{"formula": "dissociation step *CH3C(C)CHC(C)CH3 → *CH3C(C)CH + *CH3CC on the (0001) facet of Ru", "xc": "harmonic transition-state theory on optB88-vdW//rev-vdW-DF2", "remark": "the same calculation in rev-vdW-DF2 missed its lab check on barriers", "log10(k1/s⁻¹), forward step, T = 200 °C": -2.4, "log10(k1/s⁻¹), forward step, T = 300 °C": 0.4, "log10(k1/s⁻¹), forward step, T = 400 °C": 2.4, "log10 kb (s⁻¹ per site, unit coverages) at 300 °C": 3.6}
{"formula": "dissociation step *Mo(C6H6)(CO) → *Mo(CO) + *C6H6 on the (110) facet of Mo", "xc": "harmonic transition-state theory on rev-vdW-DF2", "remark": "this method missed its lab check on barriers; close to its periodic image, so may depend on the cell's size", "log10(k1/s⁻¹), forward step, T = 200 °C": 5.1, "log10(k1/s⁻¹), forward step, T = 300 °C": 6.5, "log10(k1/s⁻¹), forward step, T = 400 °C": 7.5, "log10 kb (s⁻¹ per site, unit coverages) at 300 °C": 10.0}